Simulation summary

Interstitial Cr in rhombohedral YOF [R-3m] was studied in r²SCAN, where its Cr–O nearest-neighbour bond length for charge -1 equals 2.17 Å.
Within DD-RSH-CAM, interstitial Cr in Dy2O3 [Ia-3] is found to have a Cr–O nearest-neighbour bond length for charge +4 of 1.75 Å, a Cr–O nearest-neighbour bond length for charge +3 of 2.02 Å, a Cr–O nearest-neighbour bond length for charge +2 of 2.08 Å, a Cr–O nearest-neighbour bond length for charge +1 of 2.31 Å and a Cr–O nearest-neighbour bond length for charge 0 of 1.99 Å.
Within HSE06, interstitial Cr in alpha-quartz SiO2 [P3221] (remark: the guest may have taken a host atom's site) is found to have a Cr–O nearest-neighbour bond length for charge -2 of 1.94 Å.